DFT results

crystal	space group	system	functional	remark	energy relative to the P4/mmm order [meV/atom]
CsSnI2Br	#74	ordered Imma structure	MACE-MPA-0 (machine-learned potential)	-	3.815
Sn3GeSe4	I4/mmm	-	DFT (PBEsol)	doubtful: the cells may differ in a second way, such as a distortion that only some of them made, so their differences needn't come from the stated change	-1.116
TaNbC2	#166	-	MACE-MPA-0 (machine-learned potential)	-	-1.888
TiCrN2	#166	-	DFT-LDA	doubtful: it includes the strain energy of another functional's geometry	-14.97
Li2BrCl	#166	-	PBEsol+D3	doubtful: it includes the strain energy of another functional's geometry	-5.610
SnPbS2	#166	-	DFT (PBEsol)	-	-2.776
Pb4S3Se	#74	-	DFT (PBE)	doubtful: it includes the strain energy of another functional's geometry	-0.589
ScAlN2	#74	-	MACE-MPA-0 (machine-learned potential)	-	-73.51
GaSc3N4	I4/mmm	-	LAK	doubtful: it includes the strain energy of another functional's geometry	14.45
ZrTi3N4	I4/mmm	-	PW91	doubtful: it includes the strain energy of another functional's geometry	5.696
Cd3SnTe4	#74	-	TPSS	doubtful: it includes the strain energy of another functional's geometry	-8.024
TeSe	#74	-	DFT-LDA	doubtful: it includes the strain energy of another functional's geometry	12.20